Simulation summary

| Crystal | Symmetry | Method | Remark | Calculated band gap [eV] |
|---|---|---|---|---|
| BaRhGeSi2 | I4mm, no. 107 | HSEsol | - | 0.0 |
| TaTi3Mo4 | Pmmm, no. 47 | HISS | doubtful: it relaxed to a cell whose proportions differ from the given one's by over 8% | 0.0 |